r2SCAN+U shifted to the HSE06 gap gives Fe3B7O14 (Cc) a refractive index at 589 nm (perpendicular to the ab plane) of 1.74, a refractive index at 589 nm (along a) of 1.83 and a refractive index at 589 nm (along b) of 1.88.